Calculated properties

DFT (r2SCAN) gives a (10-10)-oriented slab of AlMn2O6 (≈8-Å-thick layer with the outermost Mn substituted by Zn, indices in the ordered crystal's lattice basis) an average DOS within approximately ±0.2 eV of the Fermi level of 0.295 states/eV per atom, a spin polarization near the Fermi level of 93.50 % and a max. atomic spin moment m_s of 2.384 μ_B.